Computed values

Zn0.67Mg0.33O:Sr (8.33 cat%), layered hexagonal structure with the layers fixed flat, stress-free, one quasi-random Zn28Mg16Sr4O48 cell by r²SCAN+rVV10 -> volume per cation 23.51 Å³, ratio of lattice constants c/a 1.263
B+Lu co-substituted rocksalt AlN (cation-site fractions: 8.33% B, 8.33% Lu), stress-free, one quasi-random Al40B4Lu4N48 cell by r²SCAN+rVV10 -> volume per cation 17.57 Å³
(Mg, Ti)-codoped w-AlN with Mg on 25% and Ti on 25% of cation sites, stress-free, one quasi-random Al24Mg12Ti12N48 cell, lowest unconstrained path found for polarization reversal in 48 formula units by r²SCAN+rVV10 -> average volume per cation in the transition-state structure 21.72 Å³, axial ratio c/a at the transition state 1.349, calculated bandgap (at the transition state) 1.22 eV
polar Pca2₁ ZrO2 containing Zn on 6.25% of cation sites together with compensating O-site vacancies on 3.12% of O sites, stress-free, one quasi-random Zr30Zn2O62 cell, uniform polarization reversal with oxygen crossing the cation planes, through Pbcm by r²SCAN+rVV10 (remark: includes an atom's hop to another site) -> average volume per cation in the transition-state structure 33.20 Å³, calculated bandgap (at the transition state) 3.60 eV
tetragonal (P42/nmc) ZrO2:La with La at a cation-site fraction of 6.25% and compensating V_O at an O-site fraction of 1.56%, clamped to the polar phase's (111) plane at -1% biaxial strain, in its own lowest orientation, one quasi-random Zr30La2O63 cell by r²SCAN+rVV10 -> volume per cation 34.20 Å³, average biaxial film stress σ_f (compressive negative) -0.3 GPa
tetragonal (P42/nmc) ZrO2:Sr with Sr at a cation-site fraction of 6.25% and compensating V_O at an O-site fraction of 3.12%, clamped to the polar phase's (001) plane at -2% biaxial strain, in its own lowest orientation, one quasi-random Zr30Sr2O62 cell by r²SCAN+rVV10 -> volume per cation 33.28 Å³, average biaxial film stress σ_f (compressive negative) -6.7 GPa
wurtzite Al0.75Sc0.25N with Be on 18.8% of the cation sites and compensating vacancies on 6.25% of the N sites, stress-free, one quasi-random Al27Sc12Be9N45 cell, uniform polarization reversal through the layered hexagonal structure by r²SCAN+rVV10 -> average volume per cation in the transition-state structure 20.76 Å³, axial ratio c/a at the transition state 1.257, calculated bandgap (at the transition state) 1.93 eV
tetragonal (P42/nmc) HfO2 with Gd on 12.5% of the cation sites and Nb on 12.5% of the cation sites, stress-free, one quasi-random Hf24Gd4Nb4O64 cell by r²SCAN+rVV10 -> volume per cation 33.76 Å³
polar Pca2₁ Hf0.5Zr0.5O2 containing Gd on 12.5% of cation sites together with compensating O-site vacancies on 3.12% of O sites, (001) film at +2% biaxial strain, one quasi-random Hf14Zr14Gd4O62 cell by r²SCAN+rVV10 -> volume per cation 35.37 Å³, average anion off-centering along the polar direction, relative to the fluorite sites 0.231 angstrom, average biaxial film stress σ_f (compressive negative) 7.4 GPa
wurtzite AlN with 41.7% Y on the cation sublattice, stress-free, one quasi-random Al28Y20N48 cell, uniform polarization reversal through the layered hexagonal structure by r²SCAN+rVV10 -> average volume per cation in the transition-state structure 25.74 Å³, axial ratio c/a at the transition state 1.286, calculated bandgap (at the transition state) 1.73 eV
polar Pca2₁ ZrO2 containing Gd on 6.25% of cation sites together with compensating O-site vacancies on 1.56% of O sites, clamped to the polar phase's (001) plane at -1% biaxial strain, in its own lowest orientation, one quasi-random Zr30Gd2O63 cell by r²SCAN+rVV10 -> volume per cation 33.94 Å³, average biaxial film stress σ_f (compressive negative) -4.5 GPa
polar orthorhombic (Pca21) ZrO2 with Mg on 3.12% of the cation sites and compensating vacancies on 1.56% of the O sites, (111) film at 0% biaxial strain, one quasi-random Zr31MgO63 cell, uniform polarization reversal through the tetragonal structure by r²SCAN+rVV10 -> average volume per cation in the transition-state structure 33.84 Å³, calculated bandgap (at the transition state) 4.31 eV